Computed values

SrLa2Cu6 [P6/mmm] by HSE06 hybrid DFT => DOS near EF (about ±0.4 eV) 0.504 states/eV per atom
Al2Ba2GaIn5 [P-4m2] by DFT (PBEsol) => formation energy -0.37 eV per atom
Ga3In2N6Sc [Cm], neutral In antisite on the Ga site (site 1 of 3), 36-atom cell, from the pure elements by r2SCAN meta-GGA => formation enthalpy 1.11 eV
Cu4LaPt [P-6m2], Ag incorporated on the Pt sublattice, 1 in 6 by r2SCAN meta-GGA => energy of substitution 1.68 eV